{"compound": "interstitial O at a 180° DW on (100) in polar orthorhombic (Pca21) Hf0.5Zr0.5O2", "system": "with the tetragonal pattern reversed and the polar layers in register, cations ordered in planes that alternate along c, charge -2, defect at (0, 0, 0.5) of the non-polar parent's cell, one defect per 51 Å² of wall", "method": "HSE06 on r2SCAN+rVV10 geometries", "remark": "not checked against measurements; the extra O can hold its layer partly reversed; the wall slides freely from some places; uncorrected for its images' field, which can attract the wall", "binding energy of the defect to the domain wall, positive for attraction [eV]": 0.406}
{"compound": "N in place of O at the 180° domain wall on (010) in polar orthorhombic (Pca21) HfO2", "system": "with the tetragonal pattern kept and the polar layers in register, at +1% biaxial strain across the polar axis, charge -1, defect at (0.25, 0.75, 0.25) of the non-polar parent's cell, 3-fold O site, one defect per 53 Å² of wall", "method": "PBEsol on r2SCAN+rVV10 geometries", "remark": "not checked against measurements; uncorrected for its images' field, which can attract the wall", "binding energy of the defect to the domain wall, positive for attraction [eV]": 0.104, "magnitude of ΔE between the domains on either side of the wall [eV]": 0.001}
{"compound": "Sc_Al–V_N pair at the 180° (21-30) DW in wurtzite-phase AlN", "system": "an IDB* with a kink every 2½ cells, whose step moves those kinks, charge +1, defect at (0.333, 0.667, 0) and (-0.333, 0.333, 0) of the non-polar parent's cell, one defect per 123 Å² of wall", "method": "r2SCAN on r2SCAN+rVV10 geometries", "remark": "not checked against measurements; uncorrected for its images' field, which can attract the wall", "binding energy of the defect to the domain wall, positive for attraction [eV]": 0.345, "magnitude of ΔE between the domains on either side of the wall [eV]": 0.000}